Calculated properties

1. BaMgBiH in P4/nmm: HISS calculated band gap E_g 1.38 eV